Calculated properties

CePdSn [No. 62] was studied in r2SCAN meta-GGA, where its DOS(EF) equals 0.84 per eV per atom.
FrTl2In [No. 11] was studied in r2SCAN meta-GGA, where its DOS(EF) equals 0.49 per eV per atom.
Within r2SCAN meta-GGA, Pt5Sn [No. 12] is found to have a DOS(EF) of 0.81 per eV per atom.
FeTaNb2Se10 [No. 6] was studied in r2SCAN+rVV10, where its DOS(EF) equals 0.29 per eV per atom.